## amorphous InGaZnO4 quenched at 270 K/ps, O atom (neighbours Ga at 1.82 Å (which has 3 O), Zn at 2.07 Å (4 O), Zn at 2.12 Å (5 O), In at 2.38 Å (6 O); 2.65 Å from the defect) at an O vacancy (charge +1; the missing O was bonded to 2 Ga and 1 Zn; nearest metals Ga at 1.8 Å, Ga at 2.0 Å, Zn at 2.5 Å, Zn at 3.1 Å and In at 3.3 Å)
DFT-r2SCAN results
remark: not checked against measurements; a learned potential made the glass; this form is never the stable one in HSE06
isotropic ¹⁷O hyperfine coupling: -35.7 MHz
principal ¹⁷O hyperfine value (smallest in size): -20.1 MHz
principal ¹⁷O hyperfine value (middle in size): -20.4 MHz
principal ¹⁷O hyperfine value (largest in size): -66.7 MHz